Calculated properties

Within a learned potential, a-Sb25Si7Se55.1Te12.9 (remark: the network and its density may be an artifact of the potential) is found to have an average coordination of 2.511.

Within a learned potential, a-Sb25Se75 (remark: the network and its density may be an artifact of the potential) is found to have an average coordination of 2.347.

Within r2SCAN+rVV10, a-Sb20Se80 is found to have a mean coordination number ⟨r⟩ of 2.260 and a ΔEf of -0.040 eV atom⁻¹.

a-Si50N39H11 (2.552 g/cc) was studied in r2SCAN+rVV10 (remark: a learned potential made the glass), where its mean coordination number ⟨r⟩ equals 3.542.

a-Sb19Se81 was studied in r2SCAN+rVV10, where its mean coordination number ⟨r⟩ equals 2.204 and its ΔEf equals -0.037 eV atom⁻¹.

amorphous Sb21S65Te14 was studied in r2SCAN+rVV10, where its mean coordination number ⟨r⟩ equals 2.250 and its ΔEf equals -0.056 eV atom⁻¹.

a-Sb23Se77 was studied in a learned potential (remark: the network and its density may be an artifact of the potential), where its average coordination equals 2.306.

Within r2SCAN+rVV10, a-Sb24Te76 is found to have a mean coordination number ⟨r⟩ of 2.395 and an average bond distance of 2.847 Å.